According to scalar-relativistic r2SCAN, an isolated neutral Ti–Fe atom pair (Fe → Ti (at rest), vs. E_lab, classical scattering on the repulsive part of V(r), lowest state found) (remark: not checked against measurements) has a S_n at 217 eV of 298 eV Å², a S_n at 650 eV of 569 eV Å², a S_n at 2167 eV of 1060 eV Å² and a S_n at 6500 eV of 1610 eV Å².
At the HSE06 on r2SCAN+rVV10 geometries level, HfO2 in the orthorhombic Pbcn structure with 6.25% Pb on the cation sublattice and 3.12% charge-compensating vacancies on the O sublattice (unstressed, disorder represented by a single Hf30Pb2O62 quasirandom cell) (remark: not checked against measurements) shows a HOMO offset relative to the polar orthorhombic Pca2_1 phase, with levels aligned at the anions of -0.23 eV and an anion-aligned conduction band edge, with the polar Pca21 phase's conduction band edge as zero of 0.20 eV.
At the DD-PBE0 on HSE06 geometries level, an O interstitial neighboring N on the C site in 4H-SiC in P6_3mc, hexagonal (4H polytype, charge 0, spin 1/2, on the quasi-cubic site of C, about Cs symmetry, nucleus: C with 4 Si at 1.88 to 1.91 Å, 3.51 Å from the atom with the most spin, mean of 2 alike) (remark: this charge is never the stable one) shows a ¹³C Fermi contact term a of 19.2 MHz, a dipolar ¹³C hyperfine coupling constant T (A∥ = a_iso + 2T) of 0.25 MHz and a Voronoi spin population of the atom of 0.004 electrons.
At the HSE06 on r2SCAN geometries level, an O atom (bonded to 3 In and 1 Zn; 3.48 Å from the defect) at an O vacancy (charge 0; the missing O was bonded to 2 In and 1 Zn; nearest metals In at 1.4 Å, In at 2.1 Å, Zn at 2.2 Å, In at 3.2 Å and Zn at 3.3 Å) in amorphous In-Ga-Zn oxide (In:Ga:Zn = 5:1:3) (remark: such values missed their lab check; a learned potential made the glass) shows a C_Q(¹⁷O) of -1.09 MHz.
At the PBEsol with a finer k-mesh on r2SCAN+rVV10 geometries level, a shorted SrMoO3(001)/BaTiO3(001)/SrMoO3(001) MFM stack (tetragonal P4mm ferroelectric, SrO electrode termination) (single-domain TiO2-terminated slab, 17 cation layers thick, cubic perovskite SrMoO3 constrained to the slab's in-plane lattice, abrupt contacts) (remark: the same calculation in r2SCAN+rVV10 missed its lab check; carriers spilled into the film in r2SCAN+rVV10, so barriers and fields reflect a pinned band edge, not the interface; includes any change in the interface's bonding) shows a ferroelectric modulation of the electron barrier height (polarisation away from minus towards the electrode) of 0.40 eV.
At the transition-state theory on r2SCAN+rVV10 level, Mo(CO)6 adsorbed on a full inhibitor layer of aniline (bound by aniline → C6H6N* + ½ H2; 2.6 per nm²), less one molecule per cell, on clean Mo(110) surface (1.54 nm² periodic slab model) (remark: not checked against measurements; with estimated vibrations) shows a 150 °C rate constant for desorption as the intact molecule, as log10(k/s⁻¹) of 11.6.
According to LAK + Boltzmann transport with a constant relaxation time, IrYGe2 in Immm, orthorhombic (r2SCAN-relaxed structure, a < b < c) (remark: the same calculation in r2SCAN missed its lab check on Hall coefficients for a constant mean free path; so anisotropic that a polycrystal's value can lie far from the mean) has an ordinary R_H (B ∥ a, B → 0, 295 K) of -20.7 ×10⁻¹⁰ m³/C, an ordinary Hall effect (OHE) coefficient in a weak b-axis magnetic field at 295 K (negative for electrons) of 4.88 ×10⁻¹⁰ m³/C, a low-field ordinary R_H (295 K, H ∥ c) of 3.20 ×10⁻¹⁰ m³/C and an ordinary Hall effect (OHE) coefficient averaged over orientations at 295 K (weak field, negative for electrons) of -4.21 ×10⁻¹⁰ m³/C.
At the LDA on r2SCAN geometries level, the (0001) I2 intrinsic stacking fault in CdS in P6_3mc, hexagonal (3% out-of-plane compression, with work against the resulting constant stress counted in the energy) (remark: not checked against measurements) shows a fault energy per unit area of 5.8 mJ/m².
According to ωB97M(2)//PBE0-D3(BJ), the gas-phase reaction Cr(triaz)3 → Cr(triaz)2 + triaz (triaz: 1,3-diisopropyltriazenido) (remark: not checked against measurements) has a bond dissociation enthalpy, ΔH_298 of 305.9 kJ/mol.
At the r2SCAN level, a Ga atom (bonded to 4 O; to 5 O without the defect; 2.27 Å from the defect) at an O vacancy holding one H (charge -1; as H on metal; the missing O was bonded to 2 Ga and 2 Zn; nearest metals Zn at 1.3 Å, Zn at 1.6 Å, Ga at 2.3 Å, In at 2.8 Å and Ga at 3.2 Å) in InGaZnO4 quenched into the amorphous state at 3 K ps⁻¹ (remark: such values missed their lab check; a learned potential made the glass; it may ionize in a larger cell; metals trap two of the electrons, and in HSE06 such forms are almost never as stable as charge +1) shows a ⁷¹Ga C_Q of 19.7 MHz and a η (EFG) of 0.36.
At the ωB97M-V//ωB97X-D3(BJ) level, loss of H⁺ from gas-phase GaH2(AsH3)⁺ leaving neutral GaH(AsH3) (remark: not checked against measurements) shows a dissociation energy at 0 K of 9.29 eV.
At the r2SCAN level, a Zn atom (bonded to 4 O; 3.85 Å from the defect) at an O vacancy holding one H (charge -1; as H on metal; the missing O was bonded to 4 Zn; nearest metals Zn at 1.6 Å, Zn at 1.8 Å, Zn at 1.9 Å, Zn at 2.1 Å and Zn at 2.9 Å) in amorphous GaZnO_x (Ga/Zn = 1/2) (remark: such values missed their lab check; a learned potential made the glass; it may ionize in a larger cell; metals trap two of the electrons, and in HSE06 such forms are almost never as stable as charge +1) shows a ⁶⁷Zn quadrupole coupling constant (C_Q) of 30.9 MHz and a η (EFG) of 0.70.